DFT results

Q: What does DFT-PBEsol give for the point defect Nb_W in cubic W3Ag (Pm-3m, #221) (sublattice concentration 1/24)?
A: The DOS within ~0.4 eV of E_F is 0.615 states/eV per atom.

Q: What does DFT-HSE06 give for the (10-10) face of hexagonal Hf3Ir2RhAl3 (P-62m, #189) (12.4 Å thick film)?
A: The DOS within ~0.2 eV of E_F is 0.469 states/eV per atom.

Task: estimate the DFT-HSE06 result for the point defect Ti_Sb in rhombohedral KB2SbO6 (R-3, #148) (sublattice concentration 1/4) (remark: doubtful: two programs disagree under PBEsol).
Answer: energy of substitution -2.4 eV

Q: What does PET-OMat-S (machine-learned potential) give for the point defect Sb_Sn in rhombohedral Co4Ga3Sn (R-3m, #166) (sublattice concentration 1/4)?
A: The energy of substitution is 0.3 eV.